1. low-density amorphous InGaZnO₄ (5.53 g/cm³), O atom (bonded to 2 Ga and 1 Zn; 1.85 Å from the defect) at interstitial H (charge +1; as a hydroxyl; nearest metals In at 2.5 Å, Zn at 2.6 Å, In at 2.6 Å, Zn at 2.7 Å and Ga at 2.9 Å): DFT (r2SCAN) (remark: not checked against measurements; a learned potential made the glass; includes a lasting rearrangement of the glass; without the cell's charged background, about 0.2 eV higher per unit of positive charge; with the core hole its sign may differ) O 1s binding energy shift without final-state effects, relative to the O average in the defect-free film 0.42 eV, O 1s binding energy shift without final-state effects, relative to the same atom in the absence of the defect 0.33 eV